DFT results

1. Co (P6_3/mmc, hexagonal), freestanding (10-10) thin film (t = 2.98 nm), 28-atomic-layer slab, Co-terminated on both sides with an unrelaxed first interlayer spacing of 0.71 Å: r²SCAN on rescaled PBEsol geometries (remark: a lower magnetic state may have been missed) highest atom-resolved magnetic moment 1.96 Bohr magnetons, min. on-site moment μ_min (negative if antiparallel to μ_max) 1.80 Bohr magnetons, net total of the atom-resolved magnetic moments (28-atom cell) 50.88 Bohr magnetons